DFT results

We ran PBE+D3(BJ) on W2Mo2S7Se [P3m1] and found that its formation energy from the elements is -0.95 eV/atom. We ran GGA-PBEsol on orthorhombic Ti3TaO8 [No. 47] and found that its formation energy from the elements is -3.04 eV/atom. We ran GGA-PBEsol on triclinic Al6Ga4InScN12 [No. 1] (remark: doubtful: it relaxed to a cell whose proportions differ from the given one's by over 8%) and found that its formation energy from the elements is -1.08 eV/atom. We ran PET-OMat-S (machine-learned potential) on trigonal NiCo2Mo2Si4 [No. 156] and found that its formation energy from the elements is -0.16 eV/atom.